Calculated properties

Calculations on the reaction O-[C3H9Si]* + Hf(OiPr)4 → O-Hf(OiPr)3* + [C3H9Si]OiPr (Hf(OiPr)4 = tetraisopropoxohafnium) at a full inhibitor layer of (dimethylamino)trimethylsilane (bound by SiMe3(NMe2) + H* → SiC3H9* + C2H7N; 2.8 per nm²) on a-SiO2 with a surface OH coverage of 4.1 per nm² (at a gas pressure of 10 Pa, in a 1.45 nm² simulation cell) with transition-state theory on r2SCAN+rVV10 (remark: not checked against measurements; an unconfirmed saddle; one patch of a glass that a learned potential made; the slab has a lower form; with estimated vibrations) yield a log10 of the prefactor of the reaction from the adsorbed state in s⁻¹ (250 °C) of 9.6 and a log10 of the rate constant of the reaction from the adsorbed state in s⁻¹ (250 °C) of -10.2. With transition-state theory on r2SCAN+rVV10, we obtain for the reaction [C2H3O2]* + Ru(C6H6)(chd) → [C2H3O2]Ru(C6H6)* + chd (Ru(C6H6)(chd) = (benzene)(1,3-cyclohexadiene)ruthenium) at a full inhibitor layer of acetic acid (bound by AcOH → C2H3O2* + ½ H2; 7.6 per nm²), less one molecule per cell, on bare Ru(0001) surface (at a gas pressure of 10 Pa, in a 1.57 nm² simulation cell) (remark: not checked against measurements; from a constrained structure, not a true saddle; with estimated vibrations) a log10 of the prefactor of the reaction from the adsorbed state in s⁻¹ (250 °C) of 12.9 and a log10 of the rate constant of the reaction from the adsorbed state in s⁻¹ (250 °C) of -12.3. With transition-state theory on r2SCAN+rVV10, we obtain for the reaction MoCl5 → MoCl4* + Cl* at a full inhibitor layer of HCOOH (bound by HCOOH → CHO2* + ½ H2; 7.2 per nm²), less one molecule per cell, on bare Mo(110) surface (at a gas pressure of 10 Pa, in a 1.54 nm² simulation cell) (remark: not checked against measurements; from a constrained structure, not a true saddle; the inhibitors move aside, over an unknown barrier; with estimated vibrations) a log10 of the prefactor of the reaction from the adsorbed state in s⁻¹ (400 °C) of 13.2 and a log10 of the rate constant of the reaction from the adsorbed state in s⁻¹ (400 °C) of 5.3. With transition-state theory on r2SCAN+rVV10, we obtain for the reaction [C5H7O2]* + MoCl5 → Cl* + [C5H7O2]MoCl4 at a full inhibitor layer of acetylacetone (enol) (bound by Hacac + NH2* → C5H7O2* + NH3; 3.4 per nm²), less one molecule per cell, on amorphous Si3N4 with 4.3 NH2 and 4.3 NH per nm² (1.16 nm² cell, gas at 10 Pa) (remark: not checked against measurements; its edge-sharing tetrahedra may be unusually reactive; one patch of a glass that a learned potential made; the slab has a lower form; with estimated vibrations) a log10 of the prefactor of the reaction from the adsorbed state in s⁻¹ (400 °C) of 13.2 and a log10 of the rate constant of the reaction from the adsorbed state in s⁻¹ (400 °C) of -11.9. With transition-state theory on r2SCAN+rVV10, we obtain for the reaction [C4H7O]* + Hf(NEtMe)4 → NEtMe* + [C4H7O]Hf(NEtMe)3* (Hf(NEtMe)4 = tetrakis(ethylmethylamido)hafnium) at a full inhibitor layer of butanal (bound by butanal → C4H7O* + ½ H2; 4.0 per nm²) on bare W(110) surface (at a gas pressure of 10 Pa, in a 1.48 nm² simulation cell) (remark: not checked against measurements; from a constrained structure, not a true saddle; the top may be a constrained point on the way into the layer; with estimated vibrations) a log10 of the prefactor of the reaction from the adsorbed state in s⁻¹ (250 °C) of 9.4 and a log10 of the rate constant of the reaction from the adsorbed state in s⁻¹ (250 °C) of -26.6. With transition-state theory on r2SCAN+rVV10, we obtain for the reaction O-H* + HfI4 → O-HfI3* + HI at a full inhibitor layer of butylphosphonic acid (bound by BuPO3H2 + OH* → PC4H10O3* + H2O; 3.3 per nm²) on a-HfO2 with a surface OH coverage of 6.7 per nm² (at a gas pressure of 10 Pa, in a 1.19 nm² simulation cell) (remark: not checked against measurements; from a constrained structure, not a true saddle; one patch of a glass that a learned potential made; the true top may be higher; with estimated vibrations) a log10 of the prefactor of the reaction from the adsorbed state in s⁻¹ (250 °C) of 12.0 and a log10 of the rate constant of the reaction from the adsorbed state in s⁻¹ (250 °C) of 1.6. With transition-state theory on r2SCAN+rVV10, we obtain for the reaction [CH3O]* + Ru(dmbd)(CO)3 → [CH3O]Ru(dmbd)(CO)2* + CO (Ru(dmbd)(CO)3 = tricarbonyl(2,3-dimethylbutadiene)ruthenium) at a full inhibitor layer of trimethoxy(propyl)silane (bound by Si(nPr)(OMe)3 → SiC5H13O2* + CH3O*; 1.7 per nm²), less one molecule per cell, on bare TiN(100) (1.78 nm² cell, gas at 10 Pa) (remark: not checked against measurements; from a constrained structure, not a true saddle; its electronic state is in doubt; the constraint may raise the top; with estimated vibrations) a log10 of the prefactor of the reaction from the adsorbed state in s⁻¹ (250 °C) of 13.1 and a log10 of the rate constant of the reaction from the adsorbed state in s⁻¹ (250 °C) of -13.5. With transition-state theory on r2SCAN+rVV10, we obtain for the reaction SiH3Me → SiH2Me* + H* (opening one of the surface's Si-Si bonds; SiH3Me = methylsilane) on Si(110) at 1 ML H coverage (one H on every top-layer Si) (at a gas pressure of 10 Pa, in a 1.25 nm² simulation cell) (remark: this method missed its lab check on sticking probabilities; with estimated vibrations) a log10 of the prefactor of the reaction from the adsorbed state in s⁻¹ (250 °C) of 11.4 and a log10 of the rate constant of the reaction from the adsorbed state in s⁻¹ (250 °C) of -12.6. With transition-state theory on r2SCAN+rVV10, we obtain for the reaction Hf(NMe2)4 → Hf(NMe2)3* + NMe2* (Hf(NMe2)4 = tetrakis(dimethylamido)hafnium) at a full inhibitor layer of 1-octanethiol (bound by OctSH → C8H17S* + ½ H2; 6.1 per nm²), less one molecule per cell, on bare Cu(111) surface (at a gas pressure of 10 Pa, in a 1.48 nm² simulation cell) (remark: not checked against measurements; a surface atom is drawn up, over an unknown barrier; from a constrained structure, not a true saddle; the inhibitors move aside, over an unknown barrier; with estimated vibrations) a log10 of the prefactor of the reaction from the adsorbed state in s⁻¹ (250 °C) of 9.9 and a log10 of the rate constant of the reaction from the adsorbed state in s⁻¹ (250 °C) of -56.4. Calculations on the reaction triazole → C2H2N3* + H* (by N-H scission; triazole = 1,2,4-triazole) on a-Al2O3 with a surface OH coverage of 7.2 per nm² (at a gas pressure of 10 Pa, in a 1.11 nm² simulation cell) with transition-state theory on r2SCAN+rVV10 (remark: this method missed its lab check on sticking probabilities; includes a surface proton's move; one patch of a glass that a learned potential made; other bonds change too; the slab has a lower form; with estimated vibrations) yield a log10 of the prefactor of the reaction from the adsorbed state in s⁻¹ (250 °C) of 12.1 and a log10 of the rate constant of the reaction from the adsorbed state in s⁻¹ (250 °C) of 4.3. With transition-state theory on r2SCAN+rVV10, we obtain for the reaction hexyne → C6H10* (in which its C bonds to the surface's O; hexyne = 3-hexyne) on hydroxylated (-111) surface of monoclinic ZrO2, with 4.5 bridging OH groups per nm² (at a gas pressure of 10 Pa, in a 1.33 nm² simulation cell) (remark: this method missed its lab check on sticking probabilities; with estimated vibrations) a log10 of the prefactor of the reaction from the adsorbed state in s⁻¹ (250 °C) of 10.8 and a log10 of the rate constant of the reaction from the adsorbed state in s⁻¹ (250 °C) of -1.1.